r2SCAN meta-GGA run on YMgPdCu (space group F-43m) finished: reflectivity for light of wavelength 450 nm = 26 %, reflectivity for light of wavelength 550 nm = 56 %, reflectivity for light of wavelength 633 nm = 78 %, reflectivity for light of wavelength 650 nm = 80 %
r2SCAN meta-GGA run on La3YPd12 (space group P4/mmm) finished: reflectivity for light of wavelength 450 nm = 52 %, reflectivity for light of wavelength 550 nm = 51 %, reflectivity for light of wavelength 633 nm = 49 %, reflectivity for light of wavelength 650 nm = 48 %
r2SCAN meta-GGA run on Ca2MgAg4Al3 (space group P-4m2, no. 115) finished: reflectivity for light of wavelength 450 nm = 67 %, reflectivity for light of wavelength 550 nm = 78 %, reflectivity for light of wavelength 633 nm = 78 %, reflectivity for light of wavelength 650 nm = 78 %
r2SCAN meta-GGA run on TiTaFeRu (space group F-43m, no. 216) finished: reflectivity for light of wavelength 450 nm = 57 %, reflectivity for light of wavelength 550 nm = 59 %, reflectivity for light of wavelength 633 nm = 56 %, reflectivity for light of wavelength 650 nm = 56 %
r2SCAN meta-GGA run on RhAu2Zn4 (space group I4/mmm) finished: reflectivity for light of wavelength 450 nm = 56 %, reflectivity for light of wavelength 550 nm = 68 %, reflectivity for light of wavelength 633 nm = 80 %, reflectivity for light of wavelength 650 nm = 81 %
r²SCAN+rVV10 run on PtTeS (space group P3m1) finished: reflectivity for light of wavelength 450 nm = 61 %, reflectivity for light of wavelength 550 nm = 56 %, reflectivity for light of wavelength 633 nm = 53 %, reflectivity for light of wavelength 650 nm = 53 %
r2SCAN meta-GGA run on Ru3S8 (space group R-3) finished: reflectivity for light of wavelength 450 nm = 41 %, reflectivity for light of wavelength 550 nm = 36 %, reflectivity for light of wavelength 633 nm = 35 %, reflectivity for light of wavelength 650 nm = 34 %
r2SCAN meta-GGA run on Sc4Rh2CuIn (space group R-3m, no. 166) finished: reflectivity for light of wavelength 450 nm = 35 %, reflectivity for light of wavelength 550 nm = 30 %, reflectivity for light of wavelength 633 nm = 37 %, reflectivity for light of wavelength 650 nm = 40 %